Computed values

We ran rev-vdW-DF2 on Bi$_{2}$GeSb$_{2}$Te$_{7}$ [No. 164] (-1.5% uniaxial strain along [11-20]) and found that its volume is 32.3 Å³ per atom.

We ran PBE on Al$_{2}$Cu$_{7}$Ga$_{2}$ [No. 187] (+1% uniaxial strain along [1-100]) and found that its volume is 13.8 Å³ per atom.